At the optB88-vdW level, the (11-20) facet of trigonal Al4PAsSb2 (P3m1, #156) (10.3 Å thick layer) shows an electron affinity of 3.89 eV.
According to r2SCAN+D3(BJ), a sheet of ZrSnS4 (C2/c) (2 layers) has an electron affinity of 5.76 eV.
According to DFT (PBEsol), the (0 0 1) facet of orthorhombic BiGaO3 (Pcca, #54) (9.9 Å thick layer) has an electron affinity of 2.74 eV.
At the DFT (PBEsol) level, the (1 0 0) facet of orthorhombic magnesium tin nitride (11.8 Å thick layer) shows an electron affinity of 4.49 eV.
At the BEEF-vdW level, the (1 1 0) facet of tetragonal Al2PSb (I-42d, #122) (10.3 Å thick layer) shows an electron affinity of 4.60 eV.
According to r2SCAN+rVV10, the (0 1 0) facet of monoclinic CaMnF6 (C2/m, #12) (14.3 Å thick layer) has an electron affinity of 5.96 eV.
According to r2SCAN meta-GGA, the (1 0 1) facet of tetragonal Au2ZnAt4 (I-42m, #121) (11.4 Å thick layer) has an electron affinity of 3.93 eV.
According to DFT (PBEsol), the (0 1 0) facet of orthorhombic Mg2CdS2Se (Cmc21, #36) (10.7 Å thick layer) has an electron affinity of 3.85 eV.
At the HSE06 hybrid DFT level, the (0 0 1) facet of monoclinic TlHfSe2Cl (P21/m, #11) (8.5 Å thick layer) shows an electron affinity of 4.23 eV.
At the r2SCAN meta-GGA level, the (100) surface of PtGeS (Pca21) (11.7 Å film) shows an electron affinity of 4.96 eV.
At the BLYP level, the (11-20) facet of trigonal Ga4NP2Sb (P3m1, #156) (9.5 Å thick layer) shows an electron affinity of 3.57 eV.
At the DFT-LDA level, a sheet of Hf2SnS5Se (Cm) (1 layer) shows an electron affinity of 5.71 eV.
According to DFT-LDA, the (1 0 0) facet of monoclinic TeSe5 (C2, #5) (5.3 Å thick layer) has an electron affinity of 5.62 eV.
According to DFT (PBEsol), the (0 1 0) facet of orthorhombic Sr3Cu2O5 (Immm, #71) (3.9 Å thick layer) has an electron affinity of 3.65 eV.
According to DFT (PBEsol), the (1 1 0) facet of tetragonal GeSi3 (I-42d, #122) (7.8 Å slab, dangling bonds saturated with H) has an electron affinity of 3.53 eV.
At the r2SCAN meta-GGA level, the (010) surface of BaMg2S3 (Immm) (7.7 Å film) shows an electron affinity of 2.72 eV.
According to MGGAC, the (1 0 0) facet of monoclinic Ba2MgB2S6 (C2/m, #12) (14.9 Å thick layer) has an electron affinity of 2.27 eV.
In experiments on SiO2 (amorphous), the electron affinity is 0.9 eV (300 K, approximate). At the optB88-vdW level, the (001) surface of alpha-cristobalite SiO2 (P41212) (7.0 Å film) shows an electron affinity of 4.23 eV.
According to r2SCAN meta-GGA, a (110) film of Fr2Se (about 15 Å thick, with Rb for the outermost Fr) has an electron affinity of 1.89 eV.
At the PBEsol+D3 level, the (1 1 0) facet of tetragonal NaAuC2 (P4/mmm, #123) (5.3 Å thick layer) shows an electron affinity of 3.32 eV.
According to rev-vdW-DF2, the (0 0 1) facet of β-LAH (13.0 Å thick layer) has an electron affinity of 2.39 eV.
At the HSE06 hybrid DFT level, the (11-20) facet of trigonal Cd2ZnS2Te (P3m1, #156) (8.3 Å thick layer) shows an electron affinity of 3.73 eV.
At the HSE06 hybrid DFT level, the (100) surface of CdZn4S3Se2 (I-4m2) (5.9 Å film) shows an electron affinity of 3.41 eV.
According to DFT-LDA, a film, in (11-20) orientation, of KCuTe (film thickness ~11 Å, plane indexed on the ordered lattice, Rb replacing the outermost K atoms) has an electron affinity of 2.38 eV.
According to r2SCAN meta-GGA, the (11-20) surface of BaCuSb (P63/mmc) (9.1 Å film) has an electron affinity of 2.48 eV.
At the r2SCAN+rVV10 level, an As-for-S substitution (site 2 of 2) in a sheet of ZrS2I2 (1/12 substitution) shows an electron affinity of 5.10 eV.
According to HSE06 hybrid DFT, a film, in (010) orientation, of Ag2PdF4 (film thickness ~9 Å, plane indexed on the ordered lattice, H replacing the outermost F atoms) has an electron affinity of 4.23 eV.
At the r2SCAN meta-GGA level, the (1 0 0) facet of tetragonal SrTe3 (P-421m, #113) (7.8 Å thick layer) shows an electron affinity of 4.33 eV.
According to HSE06 hybrid DFT, the (1 1 0) facet of orthorhombic Fr2Te3 (Cmc21, #36) (6.9 Å thick layer) has an electron affinity of 2.41 eV.
At the DFT (PBEsol) level, the (11-20) surface of SrPtO3 (R-3) (11.1 Å film) shows an electron affinity of 4.03 eV.
According to MS2, the (0 0 1) facet of monoclinic CsZnI3 (C2/m, #12) (12.3 Å thick layer) has an electron affinity of 2.13 eV.
According to HSE03, the (0 0 1) facet of monoclinic Y2OS2 (P21/c, #14) (10.1 Å thick layer) has an electron affinity of 3.19 eV.